r2SCAN run on amorphous In-Ga-Zn oxide (In:Ga:Zn = 1:4:1), Ga atom (bonded to 4 O; 3.38 Å from the defect) at an O vacancy holding one H (charge +1; as H on metal; the missing O was bonded to 1 In and 2 Ga; nearest metals Zn at 2.0 Å, In at 2.3 Å, Ga at 2.7 Å, Ga at 3.1 Å and Ga at 3.4 Å) (remark: such values missed their lab check; a learned potential made the glass; includes a lasting rearrangement of the glass) finished: ⁷¹Ga NMR quadrupolar coupling parameter C_Q = -10.2 MHz, quadrupolar asymmetry = 0.44
r2SCAN ΔSCF run on amorphous InGaZnO4 generated with a cooling rate of 3 K/ps, In atom (with a share of the trapped electrons; neighbours O at 2.12, 2.19, 2.20, 2.28 and 2.28 Å; nearest metal In at 2.96 Å; 2.07 Å from the defect) at an O vacancy holding one H (charge -1; as H on metal; the missing O was bonded to 3 In; nearest metals In at 1.6 Å, In at 2.1 Å, In at 2.2 Å, Ga at 2.9 Å and Ga at 3.5 Å) (remark: not checked against measurements; a learned potential made the glass; metals trap two of the electrons, and in HSE06 such forms are almost never as stable as charge +1; without the cell's charged background, about 0.2 eV higher per unit of positive charge) finished: In 3d chemical shift in binding energy, referenced to the average of all In sites in the defect-free film = -0.55 eV